formula & space group & system & theory & remark & result \\
\hline
4H-CSi & P6_3mc & Al_C, polytype 4H, site C_h, q = -1, N_def = 1E20 cm^-3, carrier scattering excluded & HSE06 (partly with r2SCAN force constants) + T-matrix and Boltzmann transport & the same calculation in r2SCAN missed its lab check on dopants that give free carriers; from a small supercell, whose images affect the defect strongly & mode-averaged phonon scattering rate at 2 THz due solely to defect-induced mass disorder 0.021 ns⁻¹; mode-averaged phonon scattering rate at 3 THz due solely to defect-induced mass disorder 0.11 ns⁻¹; mode-averaged phonon scattering rate at 4 THz due solely to defect-induced mass disorder 0.38 ns⁻¹; mode-averaged phonon scattering rate at 6 THz due solely to defect-induced mass disorder 2.5 ns⁻¹; mode-averaged phonon scattering rate at 8 THz due solely to defect-induced mass disorder 16 ns⁻¹; mode-averaged phonon scattering rate at 12 THz due solely to defect-induced mass disorder 11 ns⁻¹ \\
AsGa & - & H_As, q = 0, H displaced into an interstitial–vacancy-like geometry, n_def = 1 × 10²⁰ cm⁻³ & r2SCAN + T-matrix and Boltzmann transport & this method missed its lab check; rough, as an atom is too loosely held to be harmonic & mode-averaged phonon scattering rate at 0.5 THz due solely to defect-induced mass disorder 0.012 ns⁻¹; mode-averaged phonon scattering rate at 1 THz due solely to defect-induced mass disorder 0.19 ns⁻¹; mode-averaged phonon scattering rate at 1.5 THz due solely to defect-induced mass disorder 1.1 ns⁻¹; mode-averaged phonon scattering rate at 2 THz due solely to defect-induced mass disorder 5.3 ns⁻¹; mode-averaged phonon scattering rate at 3 THz due solely to defect-induced mass disorder 28 ns⁻¹; mode-averaged phonon scattering rate at 4 THz due solely to defect-induced mass disorder 11 ns⁻¹ \\
rhombohedral GaInO4Zn & R3m & Zr_Zn, ordered structure, +2 charge state, defect concentration 1×10²⁰ cm⁻³, electron-phonon scattering neglected & HSE06 (partly with r2SCAN force constants) + T-matrix and Boltzmann transport & the same calculation in r2SCAN missed its lab check on dopants that give free carriers; the real, disordered material conducts heat much less well & mode-averaged phonon scattering rate at 0.5 THz due solely to defect-induced mass disorder 0.00076 ns⁻¹; mode-averaged phonon scattering rate at 1 THz due solely to defect-induced mass disorder 0.013 ns⁻¹; mode-averaged phonon scattering rate at 1.5 THz due solely to defect-induced mass disorder 0.081 ns⁻¹; mode-averaged phonon scattering rate at 2 THz due solely to defect-induced mass disorder 0.38 ns⁻¹; mode-averaged phonon scattering rate at 3 THz due solely to defect-induced mass disorder 5.4 ns⁻¹; mode-averaged phonon scattering rate at 4 THz due solely to defect-induced mass disorder 16 ns⁻¹ \\